iridium oxide (P42/mnm, #136), Sb_Ir center, element-rich limits at μi = μi(pure element) or where a vacancy formation energy reaches zero, other compounds neglected by optB86b-vdW on r2SCAN geometries (remark: not checked against measurements) => solution energy (Ir-rich, Sb from bulk Sb) -1.01 eV, solution energy (O-rich, Sb from bulk Sb) -3.85 eV
ZrSi2 (Cmcm), interstitial B, most stable site, B takes a site of Si and pushes that atom out, B next to 3 Si, host Si displaced off the lattice sites, B taken from B2H6 with release of H2 by r2SCAN meta-GGA (remark: not checked against measurements) => solution energy (without zero-point energy) 2.57 eV, solution energy (with zero-point energy) 2.21 eV
Ga atom dissolved interstitially in amorphous Ta3N5, defect charge +3, EF at mid-gap, mean over cells (lowest-energy site in each) by HSE06 on r2SCAN geometries (remark: not checked against measurements; a learned potential made the glass) => solution energy (against a free Ga atom) -4.83 eV
titanium nitride (Fm-3m, #225), Nb_Ti center, element-rich limits at μi = μi(pure element) or where a vacancy formation energy reaches zero, other compounds neglected by PBEsol on r2SCAN geometries (remark: not checked against measurements) => solution energy (Ti-rich, Nb from bulk Nb) 0.43 eV, solution energy (N-rich, Nb from bulk Nb) -2.11 eV
copper dialuminide (I4/mcm, #140), Os_Cu center by RPBE on r2SCAN geometries (remark: not checked against measurements) => solution energy (against bulk Os and bulk Cu) -0.43 eV
HfB2 (P6/mmm), Mn on Hf's site, rich limits set by the pure elements or spontaneous vacancies, ignoring other compounds by PBEsol on r2SCAN geometries (remark: not checked against measurements; may not be converged with the cell's size) => solution energy (Hf-rich, Mn from bulk Mn) 3.53 eV, solution energy (B-rich, Mn from bulk Mn) 0.29 eV
Mo3Al (Pm-3n, #223), B trapped at a vacancy of Al, 12-fold Mo-coordinated B, relative to the defect-free host, chemical potentials of α-rhombohedral B and pure Al by r2SCAN+rVV10 on rescaled r2SCAN geometries (remark: not checked against measurements) => solution energy (without zero-point energy) 1.82 eV
dititanium nitride (P42/mnm, #136), Cl trapped at a vacancy of N, Cl coordinated by 6 Ti, vacancy formation energy included, Cl from HCl releasing H2, removed N referenced to elemental N by PBEsol on rescaled r2SCAN geometries (remark: not checked against measurements) => solution energy (without zero-point energy) 4.93 eV, solution energy (with zero-point energy from r2SCAN) 4.95 eV
nickel disilicide (Fm-3m, #225), Cr_Si center, element-rich limits at μi = μi(pure element) or where a vacancy formation energy reaches zero, other compounds neglected by PBEsol on r2SCAN geometries (remark: not checked against measurements) => solution energy (Ni-rich, Cr from bulk Cr) 0.00 eV, solution energy (Si-rich, Cr from bulk Cr) 0.68 eV
trinickel silicide (Pm-3m, #221), Ti_Si center by optB86b-vdW on r2SCAN geometries (remark: not checked against measurements) => solution energy (against bulk Ti and bulk Si) 0.01 eV
ruthenium monosilicide (Pm-3m, #221), W_Si center, element-rich limits at μi = μi(pure element) or where a vacancy formation energy reaches zero, other compounds neglected by PBEsol on r2SCAN geometries (remark: not checked against measurements; may not be converged with the cell's size) => solution energy (Ru-rich, W from bulk W) 2.12 eV, solution energy (Si-rich, W from bulk W) 3.04 eV
ScAl (Pm-3m, #221), B trapped at a vacancy of Al, B with 8 Sc and 6 Al neighbors, incl. vacancy formation, μ_B from B2H6 with H2 released, μ_Al from pure Al by r2SCAN meta-GGA (remark: not checked against measurements) => solution energy (without zero-point energy) 1.86 eV, solution energy (with zero-point energy) 1.47 eV
Sc2O3 glass, one H2 molecule, lowest-energy solute site in one amorphous cell, centred 2.25 Å from the nearest atom of the solute-free host, minimum solute–host separation r(H–O) = 2.06 Å by rev-vdW-DF2 on r2SCAN+rVV10 geometries (remark: not checked against measurements; a learned potential made the glass; for the intact gas, which may also react with the glass) => solution energy (from the free gas, negative if bound) 0.17 eV
molybdenum monocarbide (P-6m2, #187), Cr_Mo center, element-rich limits at μi = μi(pure element) or where a vacancy formation energy reaches zero, other compounds neglected by RPBE on r2SCAN geometries (remark: not checked against measurements) => solution energy (Mo-rich, Cr from bulk Cr) 0.66 eV, solution energy (C-rich, Cr from bulk Cr) 0.30 eV
cobalt (Fm-3m, #225), Ar_i center, FM, ground-state site, 4-fold Co coordination of Ar, μ(Ar) from Ar gas by RPBE (remark: not checked against measurements; the small cell strains the interstitial, raising its energy) => solution energy (without zero-point energy) 10.76 eV, solution energy (with zero-point energy) 10.82 eV
Ni atom dissolved interstitially in amorphous Y2O3, defect charge -1, EF at mid-gap, mean over cells (lowest-energy site in each) by PBEsol on r2SCAN geometries (remark: not checked against measurements; a learned potential made the glass; charge or spin leaves the guest in some cells; the glass settled further in some cells; an electronic state is unsure) => solution energy (against bulk Ni) 2.80 eV, solution energy (against a free Ni atom) -2.66 eV